Relaxed structures from a DFT study of an O vacancy near the interface of amorphous SiO2 on β-Ga2O3(-201)

They can include metastable forms and reference structures, such as a clean host or a free molecule. Learned potentials proposed many of the starting structures, and made any amorphous part.

A periodic cell (Ga120O311Si66, charge +1, net moment 1 μB), relaxed in HSE06:
497
Lattice="10.9108 10.5813 0 -10.2616 10.5813 0 0 0 27.0751" pbc="T T T"
Ga -6.48 6.836 0.314
Ga 4.114 6.836 0.27
Ga -2.285 11.195 0.363
Ga 8.32 11.176 0.375
Ga -0.004 13.515 0.631
Ga 2.08 15.36 0.705
Ga -0.309 2.872 0.762
Ga 1.811 4.78 0.828
O 3.557 5.165 0.81
O -0.491 11.724 0.819
O -0.813 1.107 0.881
O -4.756 7.173 0.933
O 5.813 7.189 0.897
O -2.544 9.411 0.912
O 8.042 9.403 0.91
O 3.834 15.753 0.855
O -1.426 6.55 1.085
O 1.741 13.626 1.129
O -1.297 17.135 1.06
O 1.44 3.032 1.151
O 0.182 8.931 1.242
O -8.176 10.913 1.226
O 2.383 10.93 1.222
Ga -4.221 8.846 1.336
Ga 6.373 8.846 1.323
O 0.502 19.474 1.28
O -7.543 8.005 1.391
O 3.017 8.002 1.369
O -3.316 12.236 1.42
O 7.257 12.214 1.419
O -4.296 4.482 1.499
O -5.449 10.121 1.543
O 5.123 10.104 1.543
O -6.142 12.956 1.496
O 4.437 12.96 1.497
O -3.956 15.067 1.466
O -1.525 3.881 1.598
O -1.191 14.461 1.588
O 1.149 16.578 1.689
O 1.144 5.932 2.16
Ga -5.686 14.664 2.194
Ga 4.872 14.669 2.232
Ga 1.367 7.744 2.262
Ga -1.604 8.522 2.333
Ga -10.125 10.642 2.314
Ga 0.446 10.753 2.253
Ga -2.813 13.833 2.316
Ga 7.752 13.801 2.313
Ga -3.691 16.7 2.328
Ga -1.238 19.036 2.28
Ga -4.045 6.108 2.379
Ga -7.067 9.618 2.422
Ga 3.527 9.617 2.439
Ga -4.934 11.802 2.352
Ga 5.635 11.791 2.356
Ga -7.78 12.659 2.422
Ga 2.796 12.692 2.418
Ga 1.811 18.135 2.43
Ga -0.916 5.471 2.608
Ga -0.578 16.059 2.55
O -3.401 8.027 2.992
O 7.167 7.993 2.972
O 0.774 1.528 3.312
O 2.953 3.737 3.34
O 5.022 5.684 3.336
O -8.885 9.317 3.341
O 1.712 9.296 3.327
O 9.503 10.043 3.277
O -1.055 10.104 3.251
O 1.111 12.126 3.324
O -0.577 7.338 3.413
O 3.294 14.27 3.405
O 5.376 16.263 3.415
O -0.246 17.865 3.427
O -2.646 5.365 3.473
O -6.782 11.334 3.481
O 3.793 11.322 3.472
O 6.101 13.447 3.472
O -4.479 13.463 3.464
O -2.33 15.901 3.457
O 6.66 10.649 3.645
O -3.885 10.688 3.641
O -2.063 2.253 3.654
O -6.053 8.543 3.68
O 4.472 8.47 3.678
O -1.721 12.87 3.656
O 0.458 14.973 3.736
O 0.093 4.363 3.777
O 2.638 17.121 3.791
Ga -0.374 2.657 4.232
Ga 1.827 4.893 4.154
Ga -2.232 11.213 4.193
Ga 8.325 11.166 4.181
Ga -0.035 13.287 4.219
Ga 3.936 6.789 4.251
Ga -6.558 6.888 4.288
Ga 6.135 9.009 4.258
Ga -4.413 9.071 4.279
Ga 2.166 15.409 4.252
Ga -9.05 9.416 5.245
Ga 1.546 9.418 5.237
Ga -2.827 5.233 5.321
Ga -0.657 7.331 5.294
Ga -6.852 11.508 5.33
Ga 3.735 11.523 5.321
Ga -4.66 13.647 5.278
Ga 5.916 13.661 5.283
Ga -2.49 15.801 5.304
Ga -0.334 17.899 5.298
O 1.102 7.685 5.68
O 3.22 9.837 5.832
O -3.301 3.55 5.858
O -1.13 5.659 5.879
O -7.371 9.828 5.851
O -5.163 11.974 5.873
O 5.419 11.984 5.874
O -2.972 14.123 5.862
O -0.801 16.222 5.889
O 1.347 18.344 5.853
O 1.681 4.936 6.037
O -4.016 6.422 6.037
O 6.573 6.407 6.02
O -1.854 8.516 6
O 8.719 8.506 6.002
O -10.213 10.618 6.018
O 0.382 10.599 6.019
O -0.501 2.802 6.087
O -6.745 7.028 6.122
O 3.823 7.005 6.079
O 5.997 9.147 6.077
O -4.57 9.165 6.095
O -2.365 11.298 6.058
O 8.206 11.291 6.054
O -8.01 12.718 6.083
O 2.58 12.722 6.093
O -0.165 13.384 6.082
O -5.818 14.824 6.077
O 4.761 14.833 6.096
O 2.003 15.493 6.109
Ga 9.38 10.037 7.04
Ga 0.691 1.558 7.094
Ga -2.295 2.458 7.087
Ga 2.892 3.667 7.099
Ga -0.09 4.545 7.092
Ga -5.544 5.791 7.117
Ga 5.051 5.778 7.096
Ga 2.083 6.65 7.07
Ga -3.395 7.926 7.116
Ga 7.19 7.918 7.099
Ga -6.364 8.799 7.142
Ga 4.23 8.806 7.115
Ga -1.204 10.045 7.051
Ga -4.175 10.941 7.145
Ga 6.414 10.943 7.133
Ga 1.022 12.14 7.095
Ga -1.964 13.04 7.089
Ga 3.215 14.251 7.132
Ga 0.242 15.125 7.119
Ga 2.397 17.247 7.099
O -1.099 1.221 8.093
O 1.101 3.333 8.14
O 3.263 5.405 8.104
O 0.525 6.096 8.077
O 5.42 7.538 8.079
O -5.149 7.552 8.104
O -7.92 8.204 8.109
O 2.657 8.205 8.056
O -2.975 9.678 8.085
O 7.596 9.674 8.078
O -5.746 10.361 8.115
O 4.84 10.359 8.104
O -0.765 11.796 8.092
O 3.591 15.995 8.13
O 0.847 16.667 8.122
O -1.644 3.962 8.152
O -0.16 8.928 8.21
O -3.495 12.46 8.164
O 7.088 12.465 8.163
O 1.421 13.896 8.165
O -1.318 14.532 8.164
O 0.141 19.532 8.246
O -4.489 4.72 8.321
O -2.338 6.814 8.287
O -8.566 11.068 8.322
O 2.025 11.062 8.32
O -4.164 15.296 8.313
O -2.022 17.393 8.286
O -6.345 13.192 8.368
O 4.243 13.191 8.383
Ga -0.65 7.275 8.83
Ga -0.335 17.862 8.832
Ga -2.815 5.151 8.914
Ga -9.087 9.394 8.864
Ga 1.51 9.387 8.856
Ga -2.491 15.729 8.911
Ga -6.894 11.533 8.977
Ga 3.696 11.527 8.978
Ga -4.671 13.646 8.969
Ga 5.917 13.65 8.975
Ga -1.239 1.329 9.94
Ga -0.907 11.909 9.941
Ga 0.951 3.421 10.027
Ga 3.127 5.51 9.967
Ga -5.318 7.661 9.971
Ga 5.265 7.658 9.951
Ga -3.154 9.808 9.962
Ga 7.423 9.81 9.953
Ga 1.277 14.002 10.044
Ga 3.451 16.1 9.988
O -3.592 8.079 10.396
O 6.987 8.079 10.388
O -1.422 10.227 10.382
O 9.147 10.236 10.395
O -5.765 5.958 10.472
O 4.819 5.954 10.454
O 0.417 1.767 10.565
O 2.631 3.867 10.6
O 0.745 12.345 10.575
O 2.956 14.452 10.615
O 2.029 6.757 10.749
O -0.761 7.296 10.677
O -6.401 8.909 10.687
O 4.179 8.907 10.666
O 1.313 9.399 10.682
O -0.444 17.88 10.682
O 1.634 19.992 10.694
O -2.918 5.197 10.782
O -4.279 10.938 10.821
O 6.299 10.941 10.815
O -7.117 11.721 10.787
O 3.469 11.719 10.788
O -4.633 13.815 10.82
O 5.954 13.819 10.827
O -2.598 15.775 10.78
O 2.351 17.345 10.77
O -0.226 4.571 10.923
O 0.097 15.151 10.935
O -1.941 12.857 11.264
O 8.642 12.863 11.265
Ga -2.613 7.031 11.611
Ga -0.363 9.162 11.605
Ga -2.293 17.614 11.606
Ga -0.046 19.747 11.607
Ga 0.499 6.175 11.684
Ga -7.892 8.364 11.744
Ga 2.697 8.359 11.732
Ga 0.816 16.76 11.692
Ga -4.53 15.497 11.801
Ga 6.057 15.497 11.816
Ga 4.66 10.447 11.947
Ga -8.778 11.278 11.905
Ga 1.813 11.279 11.909
Ga -1.814 4.133 11.982
Ga -5.925 10.445 11.956
Ga -3.841 12.415 11.973
Ga 6.743 12.415 11.973
Ga -6.727 13.373 12.016
Ga 3.86 13.377 12.025
Ga -1.493 14.713 11.986
O -1.947 8.648 12.444
O 8.633 8.647 12.446
O -4.224 6.474 12.624
O 6.358 6.473 12.616
O 0.114 10.746 12.625
O 10.696 10.752 12.627
O -7.652 10 12.68
O 2.936 9.993 12.672
O 4.19 4.413 12.822
O 0.69 7.854 12.825
O -5.504 12.163 12.773
O 5.08 12.163 12.775
O 4.513 14.997 12.837
O 1.007 18.438 12.831
O 1.92 2.305 12.922
O -1.624 5.945 12.942
Ga -1.14 11.985 12.931
Ga 9.441 11.989 12.932
O 2.245 12.884 12.929
O -1.303 16.527 12.942
O 1.419 5.152 13.007
O -6.938 7.276 13.005
O 3.648 7.272 12.994
O 1.742 15.734 13.014
O -4.89 9.367 13.176
O 5.693 9.366 13.165
O -3.287 14.263 13.165
O 7.295 14.267 13.171
O -0.9 3.1 13.339
O -2.78 11.317 13.337
O 7.801 11.319 13.336
O -0.575 13.677 13.342
Ga -3.113 9.506 13.529
Ga 7.467 9.508 13.527
Ga 3.091 5.677 13.588
Ga 3.412 16.263 13.597
Ga 0.839 3.539 13.735
Ga -5.207 7.634 13.718
Ga 5.377 7.635 13.713
Ga 1.163 14.12 13.739
Si -2.181 6.57 14.415
Si -1.862 17.152 14.413
O -3.203 7.847 14.515
O 7.376 7.847 14.513
Si 0.548 7.882 14.459
Si 0.867 18.463 14.464
Si -3.609 3.867 14.826
Si -3.283 14.445 14.821
O 0.849 9.381 14.942
O 1.169 19.961 14.947
O -0.817 7.22 15.035
O -0.5 17.802 15.038
O 1.655 6.86 15.052
O 1.973 17.439 15.055
O -2.798 5.251 15.156
O -2.48 15.832 15.153
O 0.746 4.191 15.442
O -5.758 7.249 15.405
O 4.824 7.261 15.402
O 1.07 14.769 15.447
O -2.616 13.131 15.515
O 7.967 13.131 15.518
O -4.773 14.55 15.485
O 5.814 14.559 15.497
O 3.142 5.158 15.632
O -1.003 10.989 15.626
O 9.578 10.99 15.624
O 3.462 15.743 15.648
Si 1.504 5.498 15.943
Si 1.823 16.078 15.949
Si -10.107 10.447 16.097
Si 0.485 10.446 16.095
O 1.145 1.145 16.296
O 1.474 11.726 16.294
Si 4.175 4.099 16.397
Si -2.163 11.859 16.395
Si 8.421 11.859 16.398
O -7.039 13.385 16.424
O 3.554 13.385 16.434
Si 4.501 14.686 16.409
Si -5.729 8.042 16.765
Si 4.855 8.047 16.765
O -6.68 9.378 16.84
O 3.907 9.385 16.845
O -3.405 10.943 16.895
O 7.18 10.944 16.903
O -4.204 8.495 17.141
O 6.38 8.497 17.149
Si -8.147 12.589 17.295
Si 2.439 12.591 17.297
O 0.955 5.936 17.368
O 0.516 9.56 17.433
O 1.263 16.521 17.369
O 0.829 20.146 17.436
O -1.37 12.322 17.711
O 9.22 12.321 17.711
O 4.488 4.588 17.913
O 4.815 15.172 17.927
O -6.326 7.155 18.002
O 4.254 7.152 17.995
Si -3.84 9.804 18.001
Si 6.746 9.806 18.01
O -2.496 4.154 18.19
O -7.232 11.644 18.203
O 3.346 11.646 18.213
O -2.171 14.74 18.19
O 1.295 2.945 18.336
Si -6.777 10.118 18.288
Si 3.809 10.122 18.295
O 1.613 13.532 18.329
O -1.434 6.429 18.704
O -1.122 17.018 18.711
Si -5.706 5.918 18.812
Si 4.869 5.912 18.804
O -4.106 6.137 18.815
Si 0.185 6.275 18.752
O -5.226 10.138 18.826
O 5.359 10.144 18.834
O -3.793 16.714 18.82
Si 0.497 16.862 18.754
Si -2.142 2.741 18.872
Si 0.998 9.213 18.934
Si -1.822 13.324 18.871
Si 1.318 19.797 18.936
O -2.599 9.537 19.018
O 7.985 9.542 19.029
Si -2.68 5.476 19.104
O -8.007 9.46 19.14
O 2.582 9.458 19.147
Si -2.364 16.059 19.109
O 0.761 7.664 19.287
O 1.08 18.248 19.287
O -3.191 12.797 19.567
O 7.405 12.793 19.576
Si 0.624 3.453 19.729
O 0.552 5.065 19.737
Si 0.941 14.039 19.723
O 0.863 15.649 19.735
O -0.038 10.096 19.828
O 0.286 20.679 19.835
O -0.871 2.846 19.858
O -0.551 13.425 19.857
O 4.297 5.882 20.318
Si -1.586 9.807 20.259
Si 9.002 9.805 20.271
O 4.648 16.48 20.332
O -2.679 4.991 20.647
O -2.362 15.567 20.649
O 1.404 3.069 21.066
O -2.154 11.046 21.102
O 8.437 11.042 21.121
Si -3.317 12.148 21.055
Si 7.283 12.152 21.067
O 1.734 13.66 21.054
O -1.487 8.573 21.308
O -4.765 11.474 21.291
O 5.828 11.49 21.301
O -1.161 19.15 21.314
O -7.264 10.289 21.731
O 3.324 10.31 21.732
Si 4.393 5.593 21.925
Si 4.738 16.175 21.938
Si -3.27 4.364 22.021
Si -2.962 14.942 22.021
O -2.932 13.325 22.089
O 7.68 13.33 22.094
Si -6.12 11.404 22.17
Si 4.469 11.424 22.172
O -6.719 12.882 22.183
O 3.868 12.901 22.18
O -4.525 15.313 22.162
O 6.077 15.303 22.168
Si 2.342 3.345 22.345
O 3.037 4.802 22.346
Si 2.666 13.945 22.334
O 3.369 15.398 22.342
O 0.888 8.825 22.539
O 1.214 19.384 22.539
Si -0.758 8.688 22.754
Si -8.414 9.784 22.82
Si 2.171 9.807 22.818
Si -0.431 19.247 22.763
O -6.024 6.87 22.931
O 4.523 6.89 22.895
O -2.307 4.951 23.17
O -2 15.511 23.177
O -9.056 11.171 23.308
O 1.526 11.193 23.307
O -1.301 10.041 23.484
O 9.292 10.008 23.512
O -1.26 7.386 23.581
O -0.933 17.934 23.569
O 1.478 3.102 23.723
O -5.704 11.092 23.699
O 4.876 11.12 23.704
O 1.792 13.709 23.706
O -7.517 9.185 24.019
O 3.063 9.211 24.022
Si -2.289 6.243 24.133
Si -1.99 16.818 24.125
O 6.739 6.672 24.241
O -3.821 6.647 24.327
Si 0.939 1.726 24.397
Si -5.342 7.178 24.398
Si 5.224 7.2 24.354
Si 1.263 12.336 24.389
O 5.522 8.78 24.642
Si -6.181 9.888 24.642
Si 4.402 9.912 24.643
O -0.639 1.608 24.746
O -5.052 8.763 24.657
O -0.311 12.196 24.759
Si 9.335 10.84 24.893
Si -1.265 10.856 24.873
O -1.771 5.805 25.593
O -6.285 6.676 25.593
O 4.283 6.691 25.55
O -2.578 11.338 25.647
O -1.549 16.402 25.607
O 8.019 11.328 25.66
O -8.578 12.007 25.82
O 2.026 12.064 25.81
O -0.702 9.697 25.894
O 9.924 9.725 25.936
O -6.502 10.457 26.125
O 4.085 10.487 26.128
O 0.325 7.263 26.337
O -8.786 9.377 26.339
O 1.788 9.452 26.302
O 0.548 17.826 26.315
Si 0.376 8.832 26.653
Si -7.996 10.747 26.67
Si 2.596 10.804 26.665
O 0.441 15.23 26.716
Si 0.692 19.373 26.704
Si -0.724 6.076 26.753
Si -0.482 16.639 26.771
O 0.232 4.742 26.864

A periodic cell (Ga120O311Si66), relaxed in HSE06:
497
Lattice="10.9108 10.5813 0 -10.2616 10.5813 0 0 0 27.0751" pbc="T T T"
Ga -6.473 6.843 0.319
Ga 4.104 6.84 0.29
Ga -2.274 11.196 0.374
Ga 8.322 11.178 0.385
Ga -0.313 2.89 0.706
Ga 1.78 4.774 0.729
Ga 0.004 13.506 0.654
Ga 2.09 15.36 0.711
O 3.527 5.17 0.799
O -0.48 11.717 0.829
O 3.846 15.754 0.848
O -0.808 1.116 0.857
O -4.751 7.18 0.93
O 5.809 7.188 0.902
O -2.54 9.414 0.908
O 8.042 9.403 0.909
O 1.443 3.03 1.103
O -1.539 6.539 1.071
O 1.757 13.619 1.119
O -1.28 17.137 1.053
O -8.184 10.911 1.223
O 2.388 10.913 1.224
Ga 6.374 8.841 1.331
Ga -4.212 8.851 1.344
O 0.181 8.906 1.258
O 0.503 19.476 1.278
O -7.54 8.012 1.39
O 3.015 7.999 1.388
O -3.315 12.241 1.416
O 7.273 12.213 1.44
O -4.276 4.475 1.498
O -5.445 10.126 1.54
O -6.142 12.971 1.496
O 4.452 12.959 1.505
O -3.972 15.076 1.48
O -1.499 3.871 1.625
O 5.128 10.105 1.555
O -1.192 14.462 1.586
O 1.16 16.578 1.696
O 0.96 5.972 1.861
Ga -5.71 14.686 2.234
Ga 4.891 14.671 2.232
Ga 1.396 7.675 2.335
Ga -1.58 8.506 2.312
Ga -10.118 10.668 2.304
Ga 0.462 10.722 2.267
Ga -4.94 11.815 2.345
Ga -2.824 13.844 2.312
Ga 7.776 13.806 2.333
Ga -1.238 19.049 2.287
Ga -4.007 6.108 2.361
Ga -7.064 9.632 2.424
Ga 5.645 11.787 2.371
Ga -7.785 12.703 2.428
Ga 2.806 12.69 2.417
Ga -3.728 16.704 2.368
Ga 1.815 18.143 2.43
Ga 3.53 9.604 2.452
Ga -0.583 16.065 2.547
Ga -0.873 5.475 2.58
O -3.385 8.027 2.991
O 7.167 7.998 2.977
O 0.778 1.555 3.299
O -8.884 9.325 3.339
O 1.699 9.307 3.337
O -1.059 10.097 3.252
O 9.509 10.063 3.265
O 1.113 12.129 3.315
O 2.948 3.729 3.361
O -5.513 5.688 3.401
O 5.011 5.705 3.365
O -0.537 7.336 3.415
O 3.3 14.279 3.398
O -0.243 17.874 3.427
O -2.618 5.365 3.472
O -6.785 11.338 3.474
O 3.796 11.327 3.476
O -4.473 13.459 3.469
O 6.112 13.45 3.479
O -2.324 15.907 3.459
O -3.887 10.692 3.638
O -2.036 2.28 3.677
O -6.045 8.547 3.676
O 4.442 8.461 3.69
O 6.665 10.646 3.661
O -1.721 12.874 3.654
O 0.46 14.976 3.731
O 0.183 4.441 3.775
O 2.649 17.127 3.79
Ga -0.33 2.737 4.211
Ga 1.934 5.043 4.173
Ga 3.735 6.769 4.178
Ga -2.231 11.214 4.183
Ga 8.336 11.186 4.179
Ga -0.034 13.287 4.212
Ga 2.168 15.415 4.244
Ga -6.542 6.887 4.276
Ga 6.104 8.996 4.256
Ga -4.402 9.072 4.274
Ga -9.043 9.419 5.241
Ga 1.545 9.423 5.244
Ga -2.814 5.235 5.314
Ga -0.648 7.325 5.295
Ga -6.848 11.513 5.32
Ga 3.737 11.525 5.323
Ga -4.66 13.652 5.277
Ga 5.923 13.663 5.287
Ga -2.483 15.802 5.302
Ga -0.329 17.901 5.297
O 1.076 7.722 5.757
O -7.365 9.83 5.848
O 3.213 9.849 5.847
O -3.3 3.56 5.868
O -1.128 5.664 5.897
O -5.161 11.976 5.873
O 5.419 11.991 5.881
O -2.97 14.127 5.864
O -0.792 16.225 5.89
O 1.354 18.347 5.852
O -4.008 6.421 6.036
O 6.599 6.41 6.035
O -1.852 8.514 5.999
O 8.732 8.508 6.011
O -10.204 10.614 6.024
O 0.381 10.612 6.02
O -0.489 2.813 6.078
O 1.68 4.919 6.095
O -6.736 7.028 6.115
O 3.831 7.024 6.085
O -4.566 9.166 6.092
O 6.005 9.153 6.079
O -2.364 11.299 6.054
O 8.213 11.296 6.055
O -8.001 12.708 6.097
O 2.582 12.728 6.094
O -0.162 13.391 6.079
O -5.814 14.82 6.087
O 4.765 14.836 6.095
O 2.008 15.497 6.105
Ga -1.2 10.045 7.042
Ga 9.388 10.04 7.037
Ga 0.697 1.562 7.088
Ga -2.281 2.463 7.076
Ga 2.889 3.674 7.097
Ga -0.061 4.549 7.091
Ga -5.535 5.793 7.111
Ga 5.048 5.797 7.062
Ga 2.1 6.648 7.08
Ga -3.387 7.927 7.109
Ga 7.197 7.922 7.1
Ga -6.357 8.802 7.133
Ga 4.231 8.783 7.096
Ga -4.172 10.946 7.14
Ga 6.417 10.938 7.127
Ga 1.023 12.144 7.09
Ga -1.963 13.044 7.084
Ga 3.219 14.253 7.128
Ga 0.245 15.128 7.115
Ga 2.405 17.248 7.09
O -1.092 1.222 8.089
O 3.279 5.407 8.12
O 0.535 6.095 8.11
O 5.44 7.546 8.084
O -5.144 7.554 8.101
O -7.911 8.203 8.108
O 2.669 8.205 8.085
O -2.974 9.683 8.083
O 7.606 9.679 8.08
O -5.741 10.362 8.117
O 4.844 10.353 8.101
O -0.767 11.804 8.09
O 3.596 15.997 8.126
O 0.857 16.668 8.123
O 1.099 3.314 8.159
O -1.633 3.96 8.155
O -0.17 8.946 8.23
O -3.494 12.466 8.165
O 7.096 12.464 8.161
O 1.423 13.9 8.163
O -1.316 14.537 8.164
O -4.487 4.725 8.325
O -2.34 6.822 8.297
O -8.566 11.068 8.33
O 2.021 11.072 8.327
O -4.169 15.31 8.311
O -2.014 17.401 8.297
O 0.145 19.536 8.255
O -6.347 13.198 8.375
O 4.244 13.195 8.385
Ga -0.645 7.279 8.826
Ga -0.326 17.863 8.83
Ga -2.806 5.149 8.905
Ga -9.079 9.393 8.861
Ga 1.513 9.39 8.853
Ga -2.495 15.735 8.902
Ga -6.892 11.537 8.971
Ga 3.703 11.522 8.968
Ga 5.924 13.648 8.966
Ga -4.672 13.66 8.957
Ga -1.236 1.333 9.93
Ga 5.269 7.665 9.943
Ga 7.426 9.814 9.948
Ga -0.909 11.913 9.932
Ga 0.953 3.421 10.03
Ga 3.133 5.515 9.968
Ga -5.316 7.665 9.963
Ga -3.155 9.814 9.954
Ga 1.278 14.004 10.039
Ga 3.453 16.102 9.98
O -3.594 8.088 10.405
O 6.987 8.088 10.402
O -1.43 10.239 10.397
O 9.147 10.245 10.405
O -5.767 5.965 10.473
O 4.82 5.968 10.47
O 0.412 1.771 10.582
O 2.628 3.875 10.614
O 0.739 12.351 10.58
O 2.955 14.457 10.615
O -0.76 7.301 10.68
O -6.399 8.91 10.689
O 4.188 8.909 10.678
O 1.316 9.407 10.686
O -0.438 17.883 10.683
O 1.639 19.992 10.695
O -2.917 5.198 10.779
O 2.038 6.76 10.766
O -4.279 10.939 10.823
O 6.303 10.942 10.818
O -7.117 11.722 10.787
O 3.471 11.72 10.783
O -4.633 13.821 10.816
O 5.953 13.819 10.823
O -2.596 15.779 10.778
O 2.357 17.344 10.773
O -0.222 4.572 10.932
O 0.101 15.153 10.936
O -1.942 12.864 11.26
O 8.643 12.867 11.261
Ga -2.609 7.032 11.605
Ga -0.362 9.164 11.603
Ga -2.288 17.615 11.603
Ga -0.043 19.748 11.605
Ga 0.502 6.178 11.682
Ga -7.889 8.366 11.743
Ga 2.702 8.362 11.733
Ga 0.82 16.762 11.69
Ga -4.526 15.502 11.797
Ga 6.061 15.499 11.805
Ga 4.663 10.446 11.945
Ga -8.775 11.278 11.904
Ga 1.814 11.276 11.9
Ga -1.812 4.136 11.978
Ga -5.924 10.448 11.951
Ga -3.843 12.421 11.966
Ga 6.743 12.417 11.97
Ga -6.725 13.375 12.011
Ga 3.863 13.374 12.012
Ga -1.491 14.716 11.979
O -1.942 8.645 12.452
O 8.643 8.643 12.454
O -4.221 6.472 12.625
O 6.367 6.47 12.628
O 0.117 10.747 12.629
O 10.701 10.748 12.634
O -7.649 10.001 12.681
O 2.938 9.997 12.675
O 4.196 4.413 12.827
O 0.687 7.854 12.829
O -5.503 12.166 12.772
O 5.081 12.163 12.773
O 4.519 14.994 12.831
O 1.011 18.436 12.833
O 1.924 2.304 12.927
O -1.627 5.944 12.943
Ga -1.141 11.987 12.914
Ga 9.444 11.989 12.912
O 2.249 12.884 12.924
O -1.301 16.526 12.942
O 1.417 5.157 13.016
O -6.938 7.279 13.01
O 3.649 7.279 13.007
O 1.741 15.737 13.017
O -4.891 9.37 13.178
O 5.695 9.369 13.174
O -3.288 14.261 13.166
O 7.294 14.264 13.171
O -0.902 3.099 13.339
O -2.779 11.321 13.335
O 7.806 11.321 13.334
O -0.576 13.678 13.338
Ga -3.114 9.51 13.521
Ga 7.471 9.51 13.522
Ga 3.094 5.676 13.577
Ga 3.417 16.258 13.583
Ga 0.838 3.538 13.73
Ga -5.204 7.635 13.716
Ga 5.381 7.635 13.715
Ga 1.163 14.117 13.73
Si -2.188 6.571 14.411
Si -1.865 17.152 14.409
O -3.207 7.849 14.516
Si 0.542 7.88 14.46
O 7.378 7.851 14.518
Si 0.865 18.46 14.463
Si -3.612 3.865 14.823
Si -3.287 14.445 14.819
O 0.843 9.38 14.944
O 1.165 19.959 14.948
O -0.823 7.218 15.037
O -0.501 17.797 15.038
O 1.649 6.864 15.062
O 1.971 17.442 15.063
O -2.806 5.252 15.156
O -2.483 15.833 15.153
O 0.744 4.186 15.441
O -5.756 7.249 15.406
O 4.831 7.256 15.406
O 1.07 14.763 15.442
O -2.621 13.132 15.518
O 7.964 13.131 15.521
O -4.776 14.548 15.489
O 5.811 14.552 15.497
O 3.138 5.158 15.635
O -1.012 10.984 15.631
O 9.57 10.982 15.633
O 3.461 15.739 15.643
Si 1.5 5.495 15.94
Si 1.821 16.074 15.943
Si -10.113 10.443 16.097
Si 0.477 10.444 16.095
O 1.138 1.143 16.296
O 1.466 11.724 16.296
Si 4.171 4.099 16.397
Si -2.17 11.857 16.394
Si 8.414 11.857 16.397
O -7.044 13.384 16.432
O 3.547 13.384 16.439
Si 4.496 14.683 16.405
Si -5.731 8.042 16.764
Si 4.856 8.044 16.767
O -6.68 9.379 16.839
O 3.907 9.382 16.845
O -3.414 10.943 16.897
O 7.17 10.946 16.904
O -4.208 8.494 17.149
O 6.378 8.496 17.157
Si -8.155 12.588 17.296
Si 2.431 12.588 17.299
O 0.947 5.927 17.368
O 0.508 9.559 17.433
O 1.262 16.507 17.368
O 0.829 20.141 17.436
O -1.38 12.318 17.713
O 9.208 12.317 17.716
O 4.486 4.587 17.914
O 4.81 15.171 17.923
O -6.334 7.155 18
O 4.251 7.153 17.998
Si -3.845 9.805 18.005
Si 6.741 9.808 18.013
O -2.519 4.148 18.19
O -7.245 11.64 18.206
O 3.337 11.64 18.213
O -2.19 14.733 18.19
O 1.283 2.94 18.337
Si -6.782 10.116 18.288
Si 3.803 10.118 18.294
O 1.605 13.524 18.336
Si 0.175 6.27 18.748
O -1.445 6.42 18.7
Si 0.494 16.853 18.749
O -1.126 17.008 18.706
Si -5.717 5.916 18.81
Si 4.865 5.912 18.806
O -4.117 6.138 18.82
O -5.232 10.141 18.829
O 5.353 10.144 18.836
O -3.797 16.716 18.824
Si -2.16 2.736 18.874
Si 0.991 9.208 18.933
Si -1.837 13.319 18.871
Si 1.316 19.789 18.934
O -2.604 9.541 19.022
O 7.981 9.548 19.032
Si -2.693 5.472 19.104
O 2.577 9.45 19.143
O -8.008 9.45 19.139
Si -2.371 16.054 19.109
O 0.749 7.66 19.282
O 1.076 18.24 19.282
O -3.202 12.787 19.572
O 7.388 12.785 19.58
Si 0.608 3.451 19.728
O 0.54 5.062 19.736
Si 0.928 14.033 19.727
O 0.858 15.644 19.736
O -0.041 10.093 19.829
O 0.287 20.673 19.834
O -0.888 2.847 19.857
O -0.566 13.425 19.856
O 4.292 5.88 20.318
Si -1.588 9.805 20.263
Si 9.002 9.806 20.271
O 4.629 16.475 20.327
O -2.69 4.984 20.646
O -2.367 15.562 20.649
O 1.385 3.067 21.066
O -2.151 11.045 21.108
O 8.449 11.049 21.118
Si -3.319 12.141 21.063
Si 7.278 12.142 21.072
O 1.705 13.652 21.066
O -1.491 8.569 21.308
O -4.762 11.459 21.303
O 5.838 11.455 21.32
O -1.168 19.15 21.313
O -7.265 10.279 21.727
O 3.329 10.282 21.727
Si 4.389 5.586 21.926
Si 4.72 16.171 21.933
Si -3.283 4.361 22.021
Si -2.965 14.938 22.022
O -6.726 12.879 22.148
O 3.866 12.886 22.126
O -2.934 13.321 22.091
O 7.66 13.326 22.096
Si -6.128 11.401 22.167
Si 4.463 11.408 22.168
O -4.53 15.303 22.157
O 6.064 15.307 22.162
Si 2.335 3.338 22.337
O 3.031 4.795 22.34
Si 2.664 13.923 22.329
O 3.36 15.379 22.335
O 0.886 8.805 22.53
O 1.206 19.38 22.535
Si -0.76 8.674 22.756
Si -8.424 9.782 22.814
Si 2.168 9.787 22.811
Si -0.44 19.246 22.765
O -6.063 6.869 22.921
O 4.522 6.877 22.898
O -2.317 4.939 23.169
O -2.004 15.509 23.176
O -9.068 11.175 23.282
O 1.521 11.18 23.279
O -1.298 10.022 23.494
O 9.282 10.007 23.511
O -1.262 7.365 23.57
O -0.943 17.931 23.565
O 1.482 3.094 23.718
O -5.735 11.113 23.706
O 4.832 11.137 23.717
O 1.818 13.678 23.715
O -7.532 9.192 24.02
O 3.053 9.2 24.022
Si -2.31 6.239 24.125
Si -1.992 16.812 24.131
O -3.843 6.658 24.262
O 6.735 6.657 24.254
Si 0.938 1.717 24.389
Si -5.359 7.188 24.378
Si 5.223 7.2 24.356
Si 1.273 12.304 24.386
O -5.061 8.774 24.618
O 5.531 8.787 24.589
Si -6.193 9.894 24.641
Si 4.394 9.901 24.64
O -0.639 1.598 24.743
O -0.302 12.18 24.75
Si -1.254 10.84 24.885
Si 9.332 10.832 24.898
O -1.846 5.815 25.598
O -6.281 6.693 25.591
O 4.281 6.723 25.56
O -1.535 16.392 25.604
O -2.566 11.33 25.652
O 8.018 11.325 25.665
O -8.568 11.992 25.8
O 2.035 12.003 25.798
O -0.678 9.695 25.904
O 9.921 9.709 25.927
O -6.502 10.444 26.131
O 4.089 10.437 26.138
O 0.261 7.236 26.326
O -8.789 9.375 26.333
O 1.794 9.391 26.323
O 0.559 17.82 26.309
Si 0.368 8.794 26.677
Si -7.998 10.741 26.673
Si 2.595 10.75 26.673
O 0.452 15.227 26.721
Si 0.692 19.367 26.705
O 0.147 4.678 26.776
Si -0.787 6.053 26.763
Si -0.47 16.633 26.771
